hydroxylated α-cristobalite SiO2(101) (single silanols, 4.9 OH/nm²), reaction O-Zr(NMe2)2(OH)* + H2O → O-Zr(NMe2)(OH)2* + HNMe2 (co-reactant's ligand exchange; following O-H* + Zr(NMe2)4 → O-Zr(NMe2)3* + HNMe2 and then O-Zr(NMe2)3* + H2O → O-Zr(NMe2)2(OH)* + HNMe2; the grafted Zr is bonded to one O and one OH of the surface), 1.63 nm² supercell; rev-vdW-DF2//r²SCAN+rVV10 (remark: not checked against measurements); adsorption energy before reaction (negative if bound): -0.78 eV; reaction energy (from the separated reactants to the separated products): -0.36 eV; reaction energy (from the separated reactants to the separated products, at the best site found): -0.63 eV; reaction energy (from the separated reactants to the adsorbed products, before desorption): -1.23 eV; desorption energy of the gaseous product: 0.87 eV
F-terminated Ge(110) (one F per surface Ge atom), etch step (*Ge)(*GeF)2GeF + HCl(g) → (*Ge)(*GeF)GeClF + *GeHF (HCl breaking the Ge-Ge chain bond), 1.36 nm² surface cell; RPBE//r²SCAN+rVV10 (remark: not checked against measurements); adsorption energy before reaction (negative if bound): 0.10 eV; reaction energy (from the separated reactants to the product): 1.27 eV